First-principles data

Crystal  Case  Functional  Remark  Intrinsic coercive field from the path's steepest slope (forward) [MV/cm]  Intrinsic coercive field from the path's steepest slope (backward) [MV/cm]
polar orthorhombic (Pca21) ZrO2 with Ba on 3.12% of the cation sites and compensating vacancies on 1.56% of the O sites  (001) film at +1% biaxial strain, one quasi-random Zr31BaO63 cell, uniform polarization reversal with the polar and spacer layers swapping roles  DFT-r2SCAN  the same calculation in r2SCAN+rVV10 missed its lab check; real films switch at far lower fields  14.2  10.6
polar orthorhombic (Pca21) HfO2 with Sr on 3.12% of the cation sites and compensating vacancies on 1.56% of the O sites  (001) film at -1% biaxial strain, one quasi-random Hf31SrO63 cell, uniform polarization reversal with the polar and spacer layers swapping roles  r2SCAN+rVV10  this method missed its lab check; real films switch at far lower fields  16.1  14.7